First-principles data

r²SCAN run on La4CuZn (space group P4/mmm), Cd substituting for Cu, 1 in 4 finished: density of states N(E) averaged over approximately EF ± 0.4 eV = 1.206 states/eV per atom